Compound	Method	Eckart tunneling factor at the highest transition state (100 °C)	Eckart tunneling factor at the highest transition state (200 °C)	Eckart tunneling factor at the highest transition state (300 °C)	Eckart tunneling factor at the highest transition state (400 °C)
formation of SiH3N(CH2)(CH3) and H2 from SiH3N(CH3)2 and a free H atom via gas-phase abstraction	ωB97M-V//ωB97X-D3(BJ)	2.7	1.9	1.5	1.4